DFT results

Sr6SeS5 in C2/m, no. 12, Cl replacing S (Cl_S), Wyckoff site 4g, x = 0, y = 0.33, z = 0 by hybrid DFT (HSE06) -> E(+/0) - E_VBM 3.30 eV, E_CBM - E(+/0) 0.05 eV
SnBa in Cmcm, no. 63, neutral Ba vacancy (V_Ba), at the Ba-rich extreme by DFT (r2SCAN) -> unrelaxed E_form 2.48 eV